SrCaCu₂O₄ (P4/mmm) by PW91 → density of states within about 0.2 eV of the Fermi level 0.178 states/eV per atom
Ni₅Zn₂Al₃ (P4/mmm) by DFT-PBEsol → density of states within about 0.2 eV of the Fermi level 0.511 states/eV per atom
WAg (Cmmm) by AM05 → density of states within about 0.2 eV of the Fermi level 0.706 states/eV per atom, mean Fermi velocity 5.575 10⁵ m/s
CoPtB (Ima2) by DFT-r2SCAN → density of states within about 0.2 eV of the Fermi level 0.563 states/eV per atom, spin polarisation near the Fermi level -49.55 %, largest spin moment on one atom 1.518 μB
HfTi3Si4 (Pmmm), +1.5% biaxial strain in the (001) plane by vdW-DF2 → density of states within about 0.2 eV of the Fermi level 0.569 states/eV per atom
RuIrSi₄ (R3̄m), biaxial ε∥ = +0.5%, (0001) plane by DFT-PBE → density of states within about 0.2 eV of the Fermi level 0.543 states/eV per atom, energy relative to the unstrained cell 0.336 meV/atom, mean in-plane stress, positive in tension 0.572 GPa
V2WCN2 (Amm2), +4.5% biaxial strain in the (001) plane by WC (remark: doubtful) → density of states within about 0.2 eV of the Fermi level 0.107 states/eV per atom
Pd₂Ni₂SiGe₃ (Pm), +1.5% [100] uniaxial strain by DFT-r2SCAN → density of states within about 0.2 eV of the Fermi level 0.344 states/eV per atom, energy relative to the unstrained cell 1.726 meV/atom, uniaxial stress, positive in tension 2.313 GPa
Ni₃Fe (R3̄m) by DFT-r2SCAN → density of states within about 0.2 eV of the Fermi level 0.916 states/eV per atom, mean Fermi velocity 3.507 10⁵ m/s, spin polarisation near the Fermi level -69.80 %, largest spin moment on one atom 2.802 μB; vs experimental value: Ni3Fe (Cu3Au type (L1_2), Pm-3m): ordered moment 2.97 μB (for Fe, 298 K, neutron diffraction and magnetization)
Ta2NbMo2C5 (I4/mmm), -2% biaxial strain in the (001) plane by DFT-PBE → density of states within about 0.2 eV of the Fermi level 0.361 states/eV per atom, energy relative to the unstrained cell 23.70 meV/atom, mean in-plane stress, positive in tension -17.98 GPa
Au₂In (P6₃/mmc), P = 15 GPa by DFT-PBE → density of states within about 0.2 eV of the Fermi level 0.222 states/eV per atom
WHfS₂Te₂ (P6̄m2), in the WReS₂Te₂ lattice by DFT (LDA) → density of states within about 0.2 eV of the Fermi level 0.451 states/eV per atom
Cd₃PAs (P3m1), P = 2 GPa by TPSS → density of states within about 0.2 eV of the Fermi level 0.172 states/eV per atom
Cu₂MnGaTe₄ (I4̄), biaxial ε∥ = +0.8%, (001) plane by DFT-PBEsol → density of states within about 0.2 eV of the Fermi level 0.307 states/eV per atom, spin polarisation near the Fermi level 98.92 %, largest spin moment on one atom 3.781 μB, energy relative to the unstrained cell 0.491 meV/atom, mean in-plane stress, positive in tension 0.351 GPa
Ti5WC3 (Cm) by DFT-PBEsol → density of states within about 0.2 eV of the Fermi level 0.608 states/eV per atom
A15 Ta3Si (Pm-3n) by LAK → density of states within about 0.2 eV of the Fermi level 0.993 states/eV per atom
ScCu₂ (I4/mmm) by DFT-r2SCAN → density of states within about 0.2 eV of the Fermi level 0.360 states/eV per atom, mean Fermi velocity 5.333 10⁵ m/s
La₃Al (P6₃/mmc), in the Ce₃Al lattice by DFT-PBEsol → density of states within about 0.2 eV of the Fermi level 1.125 states/eV per atom
rock-salt scandium nitride (Fm3̄m) by DFT-PBEsol → density of states within about 0.2 eV of the Fermi level 0.029 states/eV per atom, shear modulus (Hill average) 167.7 GPa, Young's modulus (Hill average) 399.1 GPa, elastic constant C11 431.1 GPa, elastic constant C12 106.1 GPa, elastic constant C44 171.2 GPa
HgPbO₃ (R32) by DFT-PBEsol (remark: doubtful) → density of states within about 0.2 eV of the Fermi level 0.123 states/eV per atom
PdNiAgIn₂ (P3m1) by DFT (LDA) → density of states within about 0.2 eV of the Fermi level 0.516 states/eV per atom
RuCo₅ (C2/m), biaxial ε∥ = -3%, (100) plane by DFT-r2SCAN → density of states within about 0.2 eV of the Fermi level 0.844 states/eV per atom, spin polarisation near the Fermi level -56.42 %, largest spin moment on one atom 1.892 μB
CsCl-type thorium monoantimonide by DFT-r2SCAN → density of states within about 0.2 eV of the Fermi level 0.921 states/eV per atom, mean Fermi velocity 4.312 10⁵ m/s
PbSi₄C₃Ge₂ (P3m1) by DFT-PBE → density of states within about 0.2 eV of the Fermi level 0.198 states/eV per atom